Simulation summary

We ran r2SCAN+D4 on a (10-10)-oriented β-tellurium(VI) oxide surface (5.7-Å-thick slab) and found that its E_surf is 1.53 J/m^2.

We ran r2SCAN+rVV10 on a (11-20)-oriented ZnHg3Se2Te2 surface (space group R3m, #160) (4.4-Å-thick slab) (remark: doubtful: it includes the strain energy of another functional's geometry) and found that its E_surf is 0.21 J/m^2.

We ran PET-OMat-S (machine-learned potential) on the (110) surface of AuSn (space group P4/mmm) (9.7 Å film) and found that its E_surf is 0.39 J/m^2.

When a (100)-oriented Nb4TaSi3 surface (space group I4/mcm, #140) (10.0-Å-thick slab) is calculated with PBEsol, the E_surf is 2.81 J/m^2.

We ran HSE06 on the (100) surface of SrGeOSe2 (space group P212121) (9.3 Å film) and found that its E_surf is 0.53 J/m^2.

When a (11-20)-oriented NiCo2Rh surface (space group P3m1, #156) (6.4-Å-thick slab) is calculated with r2SCAN (remark: doubtful: it includes the strain energy of another functional's geometry), the E_surf is 2.33 J/m^2.

When the (101) surface of Co5InAl4 (space group P4/mmm) (11.1 Å film) is calculated with PBEsol, the E_surf is 2.65 J/m^2.

When a (11-20)-oriented Pb3Mg2S4Se surface (space group R-3m, #166) (4.0-Å-thick slab) is calculated with optPBE-vdW (remark: doubtful: it includes the strain energy of another functional's geometry), the E_surf is 0.31 J/m^2.

We ran PBEsol on the (10-10) surface of Hf3Zr3AuSb2 (space group P-62m) (13.3 Å film) and found that its E_surf is 1.86 J/m^2.

When a (11-20)-oriented Ti2PBi surface (space group P6_3/mmc, #194) (5.4-Å-thick slab) is calculated with r2SCAN, the E_surf is 1.41 J/m^2.

We ran r2SCAN+SOC on the (111) surface of Pt (platinum) (9.0-Å-thick slab) and found that its E_surf is 1.67 J/m^2. When Pt (Fm-3m) is measured, the mean surface energy is 2.28 J/m² (at the melting point).

When a (111)-oriented UGe3 surface (space group Pm-3m, #221) (4.8-Å-thick slab) is calculated with r2SCAN+SOC, the E_surf is 1.28 J/m^2.

When a (010)-oriented NiW2B2 surface (space group Immm, #71) (4.5-Å-thick slab) is calculated with MACE-MPA-0 (machine-learned potential), the E_surf is 3.19 J/m^2.

We ran PET-OMat-S (machine-learned potential) on a (001)-oriented InTi surface (space group Pmma, #51) (10.2-Å-thick slab) and found that its E_surf is 0.94 J/m^2.

We ran PET-OMat-S (machine-learned potential) on the (101) surface of NiSe (nickel(II) selenide) (space group P4_2/mnm, #136) (9.3-Å-thick slab) and found that its E_surf is 0.46 J/m^2.

When the (001) surface of Fe2Pd5 (space group C2/c) (7.0 Å film) is calculated with EAM (force field), the E_surf is 1.90 J/m^2.

We ran PBEsol on a (010)-oriented Si2GeN4 surface (space group P2_1/m, #11) (7.4-Å-thick slab) and found that its E_surf is 2.63 J/m^2.

When the (100) surface of WZnAl2 (space group I-4m2) (3.7 Å film) is calculated with PBEsol, the E_surf is 2.31 J/m^2.

We ran r2SCAN on the (11-20) surface of Mn4AlSnC2 (space group P-6m2) (7.3 Å film) (remark: not the ground state; doubtful) and found that its E_surf is 1.42 J/m^2.

We ran HSE06 on a (11-20)-oriented Zn2HgS3 surface (space group P3m1, #156) (3.9-Å-thick slab) and found that its E_surf is 0.24 J/m^2.

We ran PBEsol on a (100)-oriented Sn6Au3Ni2Co surface (space group C2/m, #12) (12.7-Å-thick slab) and found that its E_surf is 1.24 J/m^2.

We ran HISS on a (100)-oriented CoLaSb2 surface (space group P4/nmm, #129) (6.5-Å-thick slab) (remark: doubtful: it includes the strain energy of another functional's geometry) and found that its E_surf is 0.89 J/m^2.

We ran rev-vdW-DF2 on the (11-20) surface of CuIrS2 (space group R-3m) (10.7 Å film) (remark: doubtful: it includes the strain energy of another functional's geometry) and found that its E_surf is 1.19 J/m^2.

When a (010)-oriented Sn2ZnNiPt2La3 surface (space group Amm2, #38) (19.4-Å-thick slab) is calculated with MACE-MPA-0 (machine-learned potential), the E_surf is 0.86 J/m^2.